## Fe₅Co₆Pt (Pmmm), +5.4% shear strain between [100] and [001]
DFT (LDA) results
average nearest-neighbor distance ⟨dNN⟩: 2.341 Å
shortest Fe–X distance (X in the first shell): 2.294 Å
longest Fe bond length in the first coordination shell: 2.903 Å